| formula | symmetry | case | functional | quasiparticle weight Z at the Fermi level by G0W0 from PBEsol | narrowing of the bands at the Fermi level by G0W0 from PBEsol [%] | occupied bandwidth by G0W0 from PBEsol [eV] |
|---|---|---|---|---|---|---|
| Sr2CaSbO6 | P21/c | start: PBEsol | G0W0@PBEsol | 0.408 | 0.00 | 3.26 |